DFT results

Calculations on Ge3Ni4SiY2 (space group #115) with r2SCAN yield an elastic tensor component C11 of 232 GPa, an elastic tensor component C12 of 64.5 GPa, an elastic tensor component C13 of 112 GPa, an elastic tensor component C33 of 208 GPa, an elastic tensor component C44 of 73.5 GPa and an elastic tensor component C66 of 43.0 GPa.